Calculated properties

DFT (r2SCAN) run on MgZn4O5 (space group Immm) finished: mean electron mass = 0.24 m_e
DFT (LDA) run on Ge2SeTe (space group Pmc21) finished: mean electron mass = 0.20 m_e
r2SCAN+D4 run on In₃GaSe₃S (space group Pm, #6), ultrathin sheet, 2-layer-thick film finished: mean electron mass = 0.18 m_e
r2SCAN+rVV10 run on NaMg2AlS4 (space group I-42m) finished: mean electron mass = 0.29 m_e
DFT (LDA) run on Ca2ZrO4 (space group Pbam) finished: mean electron mass = 0.89 m_e
r2SCAN+D3(BJ) run on K₇NaO₄ (space group Imm2, #44) finished: mean electron mass = 0.41 m_e
DFT (r2SCAN) run on Cu2C2N2TeS (space group Pm) finished: mean electron mass = 0.63 m_e
DFT (PBEsol) run on Zn₃CdAs₄O₁₄ (space group P1, #1) finished: mean electron mass = 0.28 m_e
r2SCAN+D3(BJ) run on stannite Ag₂CdGeSe₄ finished: mean electron mass = 0.06 m_e
DFT (LDA) run on GeSSe (space group P2₁/c, #14) finished: mean electron mass = 0.77 m_e
DFT (PBEsol) run on AgCd₂GaSe₄ (space group Fmm2, #42) finished: mean electron mass = 0.04 m_e
DFT (r2SCAN) run on InAl4P2Sb3 (space group Cm) (remark: doubtful) finished: mean electron mass = 0.35 m_e
DFT (r2SCAN) run on K₄Bi₃SbS₄Se₄ (space group Cm, #8) finished: mean electron mass = 0.24 m_e
SCAN run on BaRa₂Al₃Si₃H₃ (space group R3, #146) finished: mean electron mass = 0.31 m_e
DFT (PBEsol) run on Sr₂MgBiP (space group Cmc2₁, #36) finished: mean electron mass = 0.13 m_e
DFT (PBEsol) run on Ga8S8Te3Se (space group Pmm2) finished: mean electron mass = 0.42 m_e